Formula & Symmetry & Case & Theory & Result \\
\hline
Ta$_5$Cu & P-1, no. 2 & - & HSE06 hybrid DFT & density of states within about 0.4 eV of the Fermi level 0.679 states/eV per atom \\
TaNb$_4$Ga$_3$ & C2/c, no. 15 & neutral Ta vacancy ($\mathrm{V_{Ta}}$), 32-atom supercell & HSE06 hybrid DFT & density of states within about 0.4 eV of the Fermi level 0.416 states/eV per atom \\
CoNi6Cu & P4/mmm & neutral Cu-on-Ni antisite (next to 4 Co and 8 Ni), 32-atom cell & r2SCAN meta-GGA & density of states within about 0.4 eV of the Fermi level 0.989 states/eV per atom; spin polarisation near the Fermi level -70.04 %; net spin moment of the cell 22.82 μB; largest spin moment on one atom 2.090 μB \\
HfZrCS & P-6m2, no. 187 & F on the C site ($\mathrm{F_{C}}$), 1-in-8 replacement & HSE06 hybrid DFT & density of states within about 0.4 eV of the Fermi level 0.230 states/eV per atom \\